{"compound": "Cd5S7SeZn3", "space_group": "No. 156", "system": "neutral Cd-site vacancy (site 3 of 5), 48-atom cell", "method": "r2SCAN+D4", "calculated largest eigenvalue gap in the neighborhood of the Fermi level [eV]": 1.368, "calculated gap between the highest occupied and lowest unoccupied levels [eV]": 0.000}
{"compound": "alpha-O4SrU", "system": "(11-20) facet, 7.8 Å film", "method": "r²SCAN", "E_vac − E_VBM [eV]": 5.00}
{"compound": "AsIrTe", "system": "(010) surface slab, about 12 Å thick", "method": "optB86b-vdW", "E_vac − E_VBM [eV]": 5.15}
{"compound": "S2SeY4", "space_group": "No. 166", "system": "Cl incorporated on the S sublattice, 1 in 8", "method": "HISS", "near-Fermi-level density of states (DOS, window half-width ≈ 0.4 eV) [states/eV per atom]": 0.441}
{"compound": "Al4PtSi", "space_group": "No. 166", "system": "(10-10) facet, 7.3 Å film", "method": "MACE-MPA-0 (machine-learned potential)", "surface energy per unit area [J m⁻²]": 1.16}
{"compound": "CdZnO2", "space_group": "Cm", "system": "Cu substituting for Cd (site 2 of 2), 25% Cu", "method": "r²SCAN", "total magnetic moment per cell [μB]": 1, "largest local spin magnetic moment μ_spin [μB]": 0.644}
{"compound": "alpha-CsReO4", "space_group": "I41/amd", "system": "(001) surface, 7.3 Å film", "method": "HSE06@PBE", "conduction band minimum below the vacuum level [eV]": 2.41}
{"compound": "PtRh4Ta5", "space_group": "No. 123", "system": "(110) facet, 4.0 Å film", "method": "HSE", "calculated band gap [eV]": 0.00}
{"compound": "BiBr6CsLi2", "space_group": "No. 148", "method": "r2SCAN+rVV10", "E_f [eV atom⁻¹]": -1.62}
{"compound": "IrRh3", "space_group": "No. 221", "method": "GGA-PBEsol", "near-Fermi-level density of states (DOS, window half-width ≈ 0.4 eV) [states/eV per atom]": 1.241}
{"compound": "AlAs2Ga3Sb2", "space_group": "No. 5", "system": "Pb incorporated on the Ga sublattice (site 2 of 2), 1 in 12", "method": "LDA", "calculated gap between the highest occupied and lowest unoccupied levels [eV]": 0.000}
{"compound": "CKN", "space_group": "No. 59", "system": "P incorporated on the N sublattice, 1 in 8", "method": "revM06", "calculated largest eigenvalue gap in the neighborhood of the Fermi level [eV]": 6.505, "calculated gap between the highest occupied and lowest unoccupied levels [eV]": 6.505}
{"compound": "AlGa6N3P4", "space_group": "No. 160", "method": "SCAN+rVV10", "calculated gap between the highest occupied and lowest unoccupied levels [eV]": 0.000}
{"compound": "MgSe3TeZn3", "space_group": "No. 156", "system": "(11-20) facet, 10.3 Å film", "method": "HISS", "E_vac − E_VBM [eV]": 6.19}
{"compound": "Ga6La2Ni", "space_group": "No. 225", "system": "(111) facet, 15.3 Å film", "method": "r²SCAN", "work function φ [eV]": 3.90}
{"compound": "TiNbMo6", "space_group": "P4/mmm", "system": "neutral Ti-on-Nb antisite, 32-atom cell, from the pure elements", "method": "SevenNet-0 (machine-learned potential)", "defect formation energy [eV]": -0.33}
{"compound": "Y3Co", "space_group": "Pnma", "system": "(001) surface, 9.3 Å film", "method": "GGA-PBEsol", "surface energy per unit area [J m⁻²]": 1.23}
{"compound": "Cd2HgTe3", "space_group": "No. 5", "system": "vanadium incorporated on the Cd sublattice, 12.5% V", "method": "GGA-PBEsol", "lattice constant a [Å]": 7.711, "b lattice parameter [Å]": 4.414, "unit-cell parameter c [Å]": 10.42, "average bond length at the dopant site (4 nearest neighbors) [Å]": 2.793, "ΔV_atom/V_atom [%]": -2.643}
{"compound": "orthorhombic PtSi", "space_group": "Pnma", "system": "Nb substituting for Si, 1 in 16", "method": "rev-vdW-DF2", "near-Fermi-level density of states (DOS, window half-width ≈ 0.4 eV) [states/eV per atom]": 0.302}
{"compound": "I5K3Na2", "space_group": "No. 71", "system": "(010) facet, 13.7 Å film", "method": "HISS", "calculated band gap [eV]": 5.19}
{"compound": "CuSTeY", "space_group": "No. 14", "system": "(010) facet, 11.0 Å film", "method": "r²SCAN", "surface energy per unit area [J m⁻²]": 0.83}
{"compound": "Fe5Mn2", "space_group": "No. 2", "system": "(100) facet, 8.7 Å film", "method": "HSE12s", "remark": "doubtful: it includes the strain energy of another functional's geometry", "surface energy per unit area [J m⁻²]": 1.65}
{"compound": "AuHfNTi", "space_group": "No. 63", "system": "(001) facet, 4.3 Å film", "method": "PET-MAD-S 1.6 (machine-learned potential)", "surface energy per unit area [J m⁻²]": 1.79}
{"compound": "NTiZr", "space_group": "No. 12", "system": "neutral Zr-site vacancy, 36-atom cell", "method": "GGA-PBEsol", "near-Fermi-level density of states (DOS, window half-width ≈ 0.4 eV) [states/eV per atom]": 0.745}